- ScInTe3 in P21/m: r2SCAN+D3(BJ)+SOC average volume per atom 34 Å³/atom
- Cd₂GeTe₄ in I-4, no. 82: HSE06 average volume per atom 34 Å³/atom